Within r2SCAN+rVV10 with the gap of HSE06, with independent particles, β-VO(SO$_{4}$) (Pnma) is found to have a film extinction coefficient at 365 nm of 0.00 and a refractive index n of the film at 365 nm of 1.94. The (11$\bar{2}$3) surface of rhombohedral CdIn$_{4}$As$_{4}$Se (R3m) was studied in r2SCAN+rVV10, where its surface energy σ equals 0.74 J/m^2. Within Boltzmann equation in r2SCAN+U, monoclinic Li$_{4}$Co$_{3}$Ti$_{3}$Nb$_{2}$O$_{16}$ (Cm) (remark: without scattering by spins) is found to have a ratio of maximum to minimum directional lattice thermal conductivity at 300 K from the Boltzmann transport equation with r2SCAN+U of 1.52, a minimum over directions of the lattice thermal conductivity κ$_{l}$ at 300 K from Boltzmann transport using r2SCAN with a Hubbard U correction of 2.55 W/mK, a directionally averaged κ$_{L}$ at 300 K (BTE, r2SCAN+U) of 3.15 W/mK and a r2SCAN+U direction-averaged lattice thermal conductivity κ$_{L}$ for 50 nm grains at 300 K of 2.2 W/mK. The (113) surface of monoclinic Mg$_{3}$CuGa$_{3}$ (C2/m) was studied in r²SCAN, where its surface energy σ equals 0.86 J/m^2. Within r²SCAN, the (110) surface of monoclinic Co$_{19}$Si$_{8}$B$_{4}$ (C2) is found to have a surface energy σ of 2.40 J/m^2. The (111) surface of Sr2ZnAl7 (P-4m2) was studied in r²SCAN, where its surface energy σ equals 0.94 J/m^2. MnP-type PtSi was studied in r²SCAN, where its D$_{calc}$ equals 12.29 g/cm³, its energy relative to competing phases equals -32 meV atom⁻¹, its atomization energy per atom equals 5.86 eV atom⁻¹ and its DOS(E$_{F}$) equals 0.22 per eV per atom. When it is measured, the density is 12.394 g/cm³ (MnP type, X-ray density). Within TASK, ilmenite CdSnO3 (R-3) is found to have an excess of the minimum direct energy gap over E$_{g}$ (DFT, TASK functional) of 0.09 eV. TbCu2Al3 intermetallic (#191) was studied in r²SCAN, where its V/N equals 16.4 Å3/atom. Within r²SCAN, CaGdSb (I4/mmm) is found to have a V/N of 30.8 Å3/atom. Within G0W0 from r2SCAN, rhombohedral Mg$_{2}$Zn$_{3}$Al (R$\bar{3}$m) is found to have an inelastic lifetime τ of 2 eV electrons in the G0W0 approximation of 10.8 fs, a G0W0 electron inelastic scattering length at 2 eV of 13.8 nm, a G0W0 electron inelastic scattering length at 5 eV of 3.31 nm, a quasihole lifetime at 2 eV from one-shot GW of 10.5 fs and a hole IMFP at 2 eV (G0W0) of 10.1 nm. Within GGA-PBEsol, orthorhombic V$_{3}$GaN (Cmcm) is found to have a bulk modulus K of 204 GPa. Within r²SCAN, Pr2InN (Cmcm) is found to have a ΔH$_{f}$ of -1.05 eV atom⁻¹. Mn3Fe20B6 (Fm-3m) was studied in r²SCAN, where its shear elastic modulus equals 93 GPa and its tensile modulus equals 236 GPa. Within r²SCAN, monoclinic Hg$_{2}$BeTe$_{3}$ (Cc) is found to have a D$_{calc}$ of 7.21 g/cm³, an energy relative to competing phases of 23 meV atom⁻¹ and an atomization energy per atom of 2.19 eV atom⁻¹. Within HSE, rhombohedral PbTi(BO$_{3}$)$_{2}$ (R$\bar{3}$) is found to have a calculated E$_{g}$ (direct) of 4.16 eV, a D$_{calc}$ of 5.40 g/cm³ and an energy relative to competing phases of 15 meV atom⁻¹. tetragonal CsLiZnSe$_{2}$ (I$\bar{4}$m2) was studied in r²SCAN, where its average energy of the polar LO modes equals 21 meV, its high-frequency dielectric constant ε$_{∞}$ used in the polaron model equals 4.69 and its static relative permittivity ε$_{s}$ entering the polaron model equals 9.4. Within r2SCAN+rVV10, the (001) surface of orthorhombic C$_{6}$O$_{3}$N$_{6}$ (P2$_{1}$2$_{1}$2$_{1}$) (remark: perhaps lowered by a distortion) is found to have a surface energy σ of 0.09 J/m^2. orthorhombic Cs$_{2}$PdAs$_{2}$ (Cmcm) was studied in r2SCAN+rVV10, where its V/N equals 33.1 Å3/atom. Within r2SCAN+rVV10, hexagonal Ra$_{2}$Mn$_{2}$Sb$_{2}$O (P6$_{3}$/mmc) is found to have a shear elastic modulus of 29 GPa and a tensile modulus of 72 GPa. Sr3Rh2 (R-3) was studied in r2SCAN, from the Fermi surface, where its average plasma frequency ω$_{p}$ equals 1.52 eV. Within r2SCAN+U, MgZnNi3O8 (R3m) is found to have a ΔH$_{f}$ of -1.17 eV atom⁻¹. orthorhombic GaPO$_{4}$ (C222$_{1}$) was studied in B3LYP, where its ΔH$_{f}$ equals -2.29 eV atom⁻¹. Measurements on GaPO4 (trigonal, P3121) find a formation enthalpy of -2.441 eV/atom. The (110) surface of orthorhombic BrF$_{3}$ (Cmc2$_{1}$) was studied in r2SCAN+rVV10, where its ionization potential (IP) equals 7.81 eV. rhombohedral HgGaSbTe (R3m) was studied in Boltzmann equation in r2SCAN+rVV10 (remark: without scattering by electrons), where its max-to-min anisotropy ratio of the phonon thermal conductivity at 300 K from r²SCAN BTE calculations equals 1.75, its lattice thermal conductivity along the least conductive direction at 300 K (BTE, r2SCAN) equals 1.23 W/mK and its direction-averaged lattice contribution to the thermal conductivity at 300 K from Boltzmann transport theory at the r2SCAN level equals 1.85 W/mK. monoclinic Sb$_{2}$OSe$_{2}$ (C2/m) was studied in r2SCAN+rVV10, where its D$_{calc}$ equals 5.80 g/cm³, its energy relative to competing phases equals 6 meV atom⁻¹ and its atomization energy per atom equals 3.44 eV atom⁻¹. rhombohedral Sc$_{3}$C$_{2}$ (R$\bar{3}$m) was studied in r2SCAN+rVV10, for the best-conducting or the mean polarisation, where its threshold energy for interband transitions to give ε″ = 1 (most conductive or averaged polarisation) equals 0.53 eV. The (110) surface of tetragonal Zr$_{3}$SiO$_{8}$ (I$\bar{4}$2m) was studied in r2SCAN+rVV10, where its surface energy σ equals 1.73 J/m^2. orthorhombic Mg$_{2}$InPN$_{4}$ (Pmn2$_{1}$) was studied in HSE, where its calculated E$_{g}$ (direct) equals 3.24 eV and its calculated band gap with SOC equals 3.22 eV. matlockite (PbClF) (P4/nmm) was studied in r²SCAN, where its net magnetic moment μ equals 0.00 Bohr magnetons per atom. Within r2SCAN+rVV10, trigonal Bi$_{4}$MgTe$_{7}$ (P$\bar{3}$m1) is found to have a bulk modulus K of 31 GPa. Within r²SCAN, tetragonal BaMnPF (P4/nmm) is found to have a ΔH$_{f}$ of -2.24 eV atom⁻¹.